Calculations on Cu2MgO4 (space group I41/amd, tetragonal) with r2SCAN+U yield a bulk modulus B_0 of 84 GPa.
Calculations on Sr3Ga3N5 (space group P-1, triclinic) with r2SCAN yield a bulk modulus B_0 of 103 GPa.
With r2SCAN+U, we obtain for Fe3Ga2(PO4)4 (space group P-1, triclinic) a bulk modulus B_0 of 84 GPa.
Calculations on Y2CrO6 (space group I-42m, tetragonal) with r2SCAN+U yield a bulk modulus B_0 of 133 GPa.